crystal  space group  method  volume per atom [A^3/atom]
PtOsP8F24  R3m  HSE06+D3  16